bare Ru(0001), Cl atom (in CH3Cl2Si; bonded to Si, and to Ru of the surface; one of 2 alike) of reacted SiMeCl3 (split into CH3Cl2Si (on Ru) and Cl (on Ru)), coverage 0.99 per nm² by r2SCAN on r2SCAN+rVV10 geometries (remark: other products may be lower) → ground-state Bader charge of Cl -0.68 e, final-state partial charge on Cl from Bader analysis, including the charge of the core hole -0.09 e, increase in the adsorbate's Bader electron population with the core hole (an overestimate of the charge transfer) 0.65, max–min spread in initial-state Cl 2p3/2 chemical shifts among like atoms 0.06 eV
InGaZnO4 (amorphous, 6.9 surface OH per nm²), Cl atom (bonded to Ga of the surface; accepting an H bond from O) of reacted TaCl5 (split into Cl4Ta (on In and O) and Cl (on Ga)), θ = 0.86 nm⁻² by r2SCAN on r2SCAN+rVV10 geometries (remark: one small patch, and a learned potential made the glass; the surface is metastable, as it has a lower form; other products may be lower) → ground-state Bader charge of Cl -0.68 e, final-state partial charge on Cl from Bader analysis, including the charge of the core hole 0.04 e, increase in the adsorbate's Bader electron population with the core hole (an overestimate of the charge transfer) 0.20